crystal; space group; functional; result
ZrPtZn₂; Cmcm; r2SCAN; "ε2 at 0.5 eV excluding the intraband (Drude) term 82; ε2 at 0.75 eV excluding the intraband (Drude) term 49; ε2 at 1 eV excluding the intraband (Drude) term 36; ε2 at 1.25 eV excluding the intraband (Drude) term 28; ε2 at 1.5 eV excluding the intraband (Drude) term 23; ε2 at 2 eV excluding the intraband (Drude) term 18"
Rb₃TlCl₆; P2₁/c; r2SCAN+rVV10; "occupation n_4p per Rb atom 6.0; centroid of the occupied Rb 4p PDOS (E_VBM = 0) -8.40 eV; occupation n_6s per Tl atom 1.0; centroid of the occupied Tl 6s PDOS (E_VBM = 0) -5.39 eV; occupation n_6p per Tl atom 1.3; occupation n_3p per Cl atom 5.6"
TlBiMn₂Cl₈; P-1; r2SCAN+U+rVV10; "energy above hull (E_hull) 83 meV per atom; density ρ 4.04 g/cc; E_form (SOC) -1.275 eV per atom"
Mg₂Fe₃O₈; C2/m; r2SCAN+U; theoretical VBM-to-CBM gap of the insulating spin channel 1.34 eV
Sc3Co4As4; Immm; r2SCAN; formation energy from the elements -0.80 eV per atom
NiPd₂Se₄; C2/m; r2SCAN; "hyperbolic bandwidth 0.00 eV; avg. Im ε_inter for λ from 800 to 2500 nm 58"
TiPd₅Al₂; I4/mmm; r2SCAN; formation energy from the elements -0.79 eV per atom
LiPuF4; I41/a; HSE06; theoretical band-gap energy 3.72 eV
Ca2Y4Sb3N2; I4/mmm; r2SCAN+rVV10; avg. Im ε_inter for λ from 800 to 2500 nm 5.5
Ba₂YPd₃Sb₄; P-4m2; r2SCAN+rVV10; "absorption cross section per unit volume of a small sphere in water from 400 to 700 nm 14 μm²/μm³; absorption cross section per unit volume of a small sphere in water from 700 to 1350 nm 10 μm²/μm³"
CuAuSi; F-43m; r2SCAN; "reflectance trough wavelength 420 nm; dip reflectance 24 %"
PtGeS₃; C2/m; r2SCAN+rVV10; "occupation n_5d per Pt atom 8.7; centroid of the occupied Pt 5d PDOS (E_VBM = 0) -2.58 eV; occupation n_4s per Ge atom 1.2; centroid of the occupied Ge 4s PDOS (E_VBM = 0) -10.38 eV; occupation n_4p per Ge atom 2.2; occupation n_3p per S atom 4.4"
Na₃Pu₂SnS₆; C2/m; r2SCAN; "unsigned on-site spin magnetic moment (Pu, w/ SOC) 4.23 μ_B; total spin moment (SOC included) 8.70 μB per formula unit"
C₂H₂CuN₃; P-1; r2SCAN+rVV10; "energy above hull (E_hull) 212 meV per atom; atomisation energy per atom 4.76 eV per atom; density ρ 2.73 g/cc"
Sc₂RuCu; Fm-3m; r2SCAN; "average volume of scandium atoms by Bader partitioning 10.7 Å³; average volume of ruthenium atoms by Bader partitioning 26.1 Å³; average volume of copper atoms by Bader partitioning 18.7 Å³"
CmSbBr6; C2; r2SCAN+rVV10; "magnitude of the Cm spin magnetic moment with spin-orbit coupling 6.58 μ_B; total spin moment (SOC included) 6.84 μB per formula unit"